DFT results

tetragonal Hf2MnRh(110) surface (#123), film 4.5 angstroms in thickness by PBEsol -> work function 3.93 eV
orthorhombic La5Rh2Au (#69) by r2SCAN -> lattice constant a 11.22 Å, lattice constant b 11.25 Å, lattice constant c 14.11 Å
tetragonal W5Ir4Ni(110) surface (#123), film 3.9 angstroms in thickness by r2SCAN -> mean distance to the nearest neighbour 2.530 Å, distance between the film's outermost nuclei 1.797 Å, shortest distance between two atoms 2.418 Å
cubic Ba2Sr6Au (#225), neutral interstitial Ba, 36-atom supercell by r2SCAN+D4 -> density of states within about 0.4 eV of the Fermi level 1.137 states/eV per atom
monoclinic Ga2AlN3 (#9), Cd on the Al site, substituted fraction x = 1/6 by OFR2 (remark: doubtful: it includes the strain energy of another functional's geometry) -> substitution energy 5.69 eV
YGaI4 (C2/m) by TASK (remark: doubtful) -> mean electron effective mass 1.25 m_e
orthorhombic Mg4Zn4SeTe7 (#25) by LDA -> hole mass (harmonic mean over directions) 0.273 m_e
chalcopyrite-type zinc tin antimonide, Nb on the Sn site, substituted fraction x = 1/8 by PBEsol (remark: doubtful: the moment doesn't fit the electron count, so bands are partly filled on this k-mesh) -> net spin moment of the cell 0.750 μB, largest spin moment on one atom 0.480 μB
tetragonal RhPt2Zn (#139), neutral Pt vacancy, 32-atom supercell by PBEsol+DMFT -> largest lasting moment of a d shell in the paramagnet 0.257 μB, largest instantaneous moment of a d shell 1.223 μB
La5Rh2Bi (Fmmm), neutral Rh-on-Bi antisite, 32-atom cell, from the pure elements by BEEF-vdW (remark: doubtful: it includes the strain energy of another functional's geometry) -> formation energy 0.83 eV
monoclinic SnGeSi4 (#6), P on the Si site (site 4 of 8), substituted fraction x = 1/16 by r2SCAN+rVV10 -> calculated gap between filled and empty levels 0.000 eV
monoclinic Sr3Ir2Ga4(010) surface (#12), film 6.7 angstroms in thickness by PBEsol -> calculated band gap 0.00 eV